| Crystal | System | Functional | Remark | Log10 of the reverse rate constant in s⁻¹ (250 °C) | Log10 of the reaction probability per collision (250 °C) |
|---|---|---|---|---|---|
| bare TiN(100) | reaction MoO2(acac)2 → C10H13MoO6* + H* (by C-H scission, on the surface's metal atoms; MoO2(acac)2 = bis(acetylacetonato)dioxomolybdenum), 1.78 nm² cell, gas at 10 Pa | transition-state theory on rev-vdW-DF2//r²SCAN+rVV10 | this method missed its lab check on sticking probabilities; crowded by its periodic images; with estimated vibrations | 4.8 | 0.0 |